a C vacancy with added 4 H near the interface of nitrided SiO2 on the polar faces of 4H-SiC (3.8 Å into the 4H-SiC from interface 1, the Si face, (0001), of 4H-SiC against nitrided SiO2) was studied in HISS (remark: one site in one model; shallow levels aren't counted), where its favored charge state with the Fermi energy at the 4H-SiC VBM equals 2 e and its lowest-formation-energy charge state at the 4H-SiC conduction band minimum equals 0.00 e.